First-principles data

* pristine Co(0001) compared to a-SiO2 with a surface OH density of 4.1 per nm², initial uptake of tricarbonyl(trimethylenemethane)ruthenium after the inhibitor ethanol (100 Pa; a full layer wherever it stays), precursor supplied at 10 Pa: transition-state theory on optB88-vdW//r2SCAN+rVV10 (no better than guessing on published processes) (remark: r2SCAN+rVV10 missed its lab check on sticking probabilities; first steps on ideal surfaces, not a film's selectivity; one patch of a glass that a learned potential made; the reference surface relaxed to a lower form; the slab has a lower form; this approach missed its lab check on selectivity; uptake on Co(0001) is rough) log10 of the uptake rate ratio of Co(0001) to SiO2 at 150 °C -14.0